Computed values

hexagonal GdPdP [P63/mmc]; r²SCAN; Δa/a0 in percent at a ΔV/V0 of 1%: 0.22; percent c-axis strain at 1% volumetric strain: 0.55
orthorhombic Ca3Sn2O7 [Cmc21]; r²SCAN; Δa/a0 in percent at a ΔV/V0 of 1%: 0.32; Δb/b (%) per 1% ΔV/V: 0.37; percent c-axis strain at 1% volumetric strain: 0.31
tetragonal iron thiogallate [I-42m]; r²SCAN; Δa/a0 in percent at a ΔV/V0 of 1%: 0.29; percent c-axis strain at 1% volumetric strain: 0.41
hexagonal delafossite YCuO2; r²SCAN; Δa/a0 in percent at a ΔV/V0 of 1%: 0.42; percent c-axis strain at 1% volumetric strain: 0.16
orthorhombic Rb2LiAsO4 [Cmc21]; r²SCAN; Δa/a0 in percent at a ΔV/V0 of 1%: 0.26; Δb/b (%) per 1% ΔV/V: 0.46; percent c-axis strain at 1% volumetric strain: 0.28
HoCr2Si2 [I4/mmm]; r²SCAN; Δa/a0 in percent at a ΔV/V0 of 1%: 0.37; percent c-axis strain at 1% volumetric strain: 0.26
Zr5C4N [R-3m]; r²SCAN; Δa/a0 in percent at a ΔV/V0 of 1%: 0.33; percent c-axis strain at 1% volumetric strain: 0.33
monoclinic K3GaO3 [C2/m]; r²SCAN; Δa/a0 in percent at a ΔV/V0 of 1%: 0.15; Δb/b (%) per 1% ΔV/V: 0.46; percent c-axis strain at 1% volumetric strain: 0.39
tetragonal Cu2NiO4 [I41/a]; r²SCAN+U; Δa/a0 in percent at a ΔV/V0 of 1%: 0.34; percent c-axis strain at 1% volumetric strain: 0.32
orthorhombic gallium tantalate [Cmmm]; r²SCAN; Δa/a0 in percent at a ΔV/V0 of 1%: 0.28; Δb/b (%) per 1% ΔV/V: 0.59; percent c-axis strain at 1% volumetric strain: 0.13
monoclinic SrTi(PO4)2 [C2/c]; r²SCAN; Δa/a0 in percent at a ΔV/V0 of 1%: 0.58; Δb/b (%) per 1% ΔV/V: 0.06; percent c-axis strain at 1% volumetric strain: 0.46
MgZr4N5 [I4/m]; r²SCAN; Δa/a0 in percent at a ΔV/V0 of 1%: 0.34; percent c-axis strain at 1% volumetric strain: 0.32
tetragonal strontium diazenide [I4/mmm]; r²SCAN; Δa/a0 in percent at a ΔV/V0 of 1%: 0.39; percent c-axis strain at 1% volumetric strain: 0.21
YPtIn [P-62m]; r²SCAN; Δa/a0 in percent at a ΔV/V0 of 1%: 0.28; percent c-axis strain at 1% volumetric strain: 0.44
BaY2PdO5 [P4/mbm]; r²SCAN; Δa/a0 in percent at a ΔV/V0 of 1%: 0.36; percent c-axis strain at 1% volumetric strain: 0.28
V2GeC MAX phase; r²SCAN; Δa/a0 in percent at a ΔV/V0 of 1%: 0.35; percent c-axis strain at 1% volumetric strain: 0.30
triclinic CuRu2(P2O7)2 [P-1]; r²SCAN; Δa/a0 in percent at a ΔV/V0 of 1%: 0.36; Δb/b (%) per 1% ΔV/V: 0.05; percent c-axis strain at 1% volumetric strain: 0.42
rhombohedral V5Al2C3 [R-3m]; r²SCAN; Δa/a0 in percent at a ΔV/V0 of 1%: 0.34; percent c-axis strain at 1% volumetric strain: 0.33
tetragonal LaFe2P2 [I4/mmm]; r²SCAN (remark: In frozen waves, with the same functional and other k-points, the mode nearest to the one at 173 cm⁻¹ lies at 202, so that frequency is doubtful); Δa/a0 in percent at a ΔV/V0 of 1%: 0.24; percent c-axis strain at 1% volumetric strain: 0.52
orthorhombic Ba5Se4S [Immm]; r²SCAN+rVV10; Δa/a0 in percent at a ΔV/V0 of 1%: 0.33; Δb/b (%) per 1% ΔV/V: 0.34; percent c-axis strain at 1% volumetric strain: 0.33
orthorhombic MnFeF5·2H2O [Imma]; r²SCAN+U; Δa/a0 in percent at a ΔV/V0 of 1%: 0.11; Δb/b (%) per 1% ΔV/V: 0.32; percent c-axis strain at 1% volumetric strain: 0.57
Pd3P2S8 [P-3m1]; r²SCAN+rVV10; Δa/a0 in percent at a ΔV/V0 of 1%: 0.41; percent c-axis strain at 1% volumetric strain: 0.18
tetragonal molybdenum monoboride; r²SCAN; Δa/a0 in percent at a ΔV/V0 of 1%: 0.33; percent c-axis strain at 1% volumetric strain: 0.34
Ba2GaF8 [P-1]; r²SCAN; Δa/a0 in percent at a ΔV/V0 of 1%: 0.33; Δb/b (%) per 1% ΔV/V: 0.26; percent c-axis strain at 1% volumetric strain: 0.38